Simulation summary

Q: What does PBEsol ΔSCF on r2SCAN geometries give for a Mg–vacancy defect pair (MgB–VN) in c-boron nitride (charge 0, atom: N with 3 B at 1.50 Å and 1 Mg at 1.91 Å, 1.9 Å from the defect) (remark: such values missed their lab check)?
A: The core-level N 1s binding-energy shift (relative to the perfect crystal) is -1.53 eV.

Q: What does RPBE ΔSCF on r2SCAN+rVV10 geometries give for an N atom (bonded to 2 C and Ti; one of 2 alike) of intact adsorbed Ti(NMe2)4 on TiSi2(001) (Strukturbericht C54, clean surface) (coverage 0.64 per nm²) (remark: not checked against measurements; the thin slab distorts; the surface is metastable, as it has a lower form; partly dissociated, with a bond stretched by over 18%)?
A: The core-level N 1s binding-energy shift (relative to N bonded to 2 C and Ti in gaseous Ti(NMe2)4, after adding the adsorbate-free surface's work function) is -1.24 eV.

Q: What does HSE06 ΔSCF on r2SCAN+rVV10 geometries give for an N atom (in C4H12HfN2; bonded to 2 C and Hf) of the adsorbed product of the step O-H* + O-Hf(NMe2)3* → (O)2Hf(NMe2)2* + HNMe2 (earlier: Hf(NMe2)4 binds at O-H and loses NMe2 as HNMe2) on a-InGaZnO4 (6.9 OH/nm²) (coverage 0.86 per nm²) (remark: not checked against measurements; one small patch, and a learned potential made the glass; the surface is metastable, as it has a lower form; the product may have lower forms)?
A: The core-level N 1s binding-energy shift (relative to N bonded to 2 C and Hf in gaseous Hf(NMe2)4) is -0.66 eV.

Task: estimate the PBEsol ΔSCF on r2SCAN+rVV10 geometries result for an N atom (in C5H16NSi, which has no bond to the surface; bonded to H, 2 C and Si; donating an H bond to O) of reacted SiMe3(NMe2) (turned into C5H16NSi (with H from the slab, with no bond to the surface)) on a-Ta2O5 (4.7 OH/nm²) (coverage 0.79 per nm²) (remark: not checked against measurements; one small patch, and a learned potential made the glass; the surface is metastable, as it has a lower form; other products may be lower).
Answer: core-level N 1s binding-energy shift (relative to N bonded to 2 C and Si in gaseous SiMe3(NMe2)) 1.97 eV

Q: What does r2SCAN ΔSCF on r2SCAN+rVV10 geometries give for an N atom (in C4H11N2Sb; bonded to 2 C and Sb) of the adsorbed product of the step O-Sb(NMe2)2* + H → O-Sb(NMe2)(NMeCH2)* + H2 (earlier: Sb(NMe2)3 binds at O-H and loses NMe2 as HNMe2) on OH-terminated α-cristobalite SiO2(101) bearing 4.9 single Si–OH groups per square nanometer (coverage 0.61 per nm²) (remark: not checked against measurements; the product may have lower forms; less sure, as electrons probably drifted into a level that the hole pulls down)?
A: The core-level N 1s binding-energy shift (relative to N bonded to 2 C and Sb in gaseous Sb(NMe2)3) is 1.23 eV and the final-state (screening) part of the N 1s shift (relative to N bonded to 2 C and Sb in gaseous Sb(NMe2)3) is -0.71 eV.

Task: estimate the HSE06 ΔSCF result for an N atom (bonded to 1 Al at 1.89 Å and 3 Ga at 1.95 to 1.97 Å; 3.9 Å from the defect's centre; 6.1 Å into the Al0.25Ga0.75N from the interface at the N face (000-1) of Al0.25Ga0.75N) at interstitial H (charge -1; 4.8 Å into the Al0.25Ga0.75N from the interface at the N face (000-1) of Al0.25Ga0.75N) in a stack of (0001) Al0.25Ga0.75N capped with Al2O3 (remark: atoms' shifts narrowly missed their lab check; one small model of the interface; the glass has partly ordered).
Answer: core-level N 1s binding-energy shift (relative to the same atom without the defect) -0.31 eV

Task: estimate the PBEsol ΔSCF on r2SCAN+rVV10 geometries result for an N atom (in H3N2; bonded to H and N, and to Al of the surface) of the adsorbed product of the step N2H4 → NHNH2* + H* (N2H4 dissociates at a bond to H) on clean (10-10) surface of AlN (coverage 1.08 per nm²) (remark: not checked against measurements; the product may have lower forms).
Answer: core-level N 1s binding-energy shift (relative to N bonded to 2 H and N in gaseous N2H4) -2.32 eV

Task: estimate the r2SCAN ΔSCF on HSE06 geometries result for an N atom (bonded to 2 H at 1.01 Å and 1 Si at 1.70 Å; bonded to the added H; 1.6 Å into the amorphous Si3N4 from the interface at the N face (000-1) of GaN) at interstitial H (charge +1; 1.9 Å into the amorphous Si3N4 from the interface at the N face (000-1) of GaN) in a stack of Si3N4/GaN structure with polar interfaces (remark: atoms' shifts narrowly missed their lab check; one small model of the interface; includes this model's interface dipole).
Answer: core-level N 1s binding-energy shift (relative to the mean line inside the GaN without the defect) 1.19 eV